## polar orthorhombic (Pca21) HfO2 with Si on 6.25% of the cation sites, clamped to the polar phase's (001) plane at -3% biaxial strain, in its own lowest orientation, one quasi-random Hf30Si2O64 cell
HSE06 on r2SCAN+rVV10 geometries results
remark: not checked against measurements
calculated band gap Eg (counting any defect levels): 6.0 eV

## antipolar orthorhombic (Pbca) Hf0.5Zr0.5O2 co-doped with 12.5 cat.% La and 12.5 cat.% Ta, unstressed, disorder represented by a single Hf12Zr12La4Ta4O64 quasirandom cell
r2SCAN results
remark: not checked against measurements
calculated band gap Eg (counting any defect levels): 3.7 eV

## polar orthorhombic (Pca21) HfO2 with Sr on 3.12% of the cation sites and compensating vacancies on 1.56% of the O sites, (111) film at -2% biaxial strain, one quasi-random Hf31SrO63 cell, uniform polarization reversal with the polar and spacer layers swapping roles
HSE06 on r2SCAN+rVV10 geometries results
calculated band gap Eg (at the transition state): 5.5 eV

## wurtzite GaN doped with 25% Sc on the cation sites, (0001) thin film under +2% biaxial strain, one quasirandom Ga36Sc12N48 supercell
HSE06 on r2SCAN+rVV10 geometries results
remark: this method missed its lab check
calculated band gap Eg (counting any defect levels): 3.3 eV

## GaN in the NaCl (B1) structure containing 8.33% zinc and 8.33% titanium on the metal sites, unstressed, disorder represented by a single Ga40Zn4Ti4N48 quasirandom cell
HSE06 on r2SCAN+rVV10 geometries results
remark: this method missed its lab check
calculated band gap Eg (counting any defect levels): 2.3 eV

## wurtzite AlN with Zn on 8.33% of the cation sites and Ti on 8.33% of the cation sites, (0001) film at -3% biaxial strain, one quasi-random Al40Zn4Ti4N48 cell
HSE06 on r2SCAN+rVV10 geometries results
remark: this method missed its lab check
calculated band gap Eg (counting any defect levels): 3.0 eV

## antipolar orthorhombic (Pbca) Hf0.5Zr0.5O2 with Gd on 6.25% of the cation sites and compensating vacancies on 1.56% of the O sites, clamped to the polar phase's (001) plane at -1% biaxial strain, in its own lowest orientation, one quasi-random Hf15Zr15Gd2O63 cell
HSE06 on r2SCAN+rVV10 geometries results
remark: not checked against measurements; 4f levels left out
calculated band gap Eg (counting any defect levels): 5.0 eV

## wurtzite ZnO doped with 16.7% Sr on the cation sites, 0 GPa, one Zn40Sr8O48 quasirandom supercell, lowest of the unconstrained ferroelectric switching paths found, 48 formula units
HSE06 on r2SCAN+rVV10 geometries results
calculated band gap Eg (at the transition state): 2.8 eV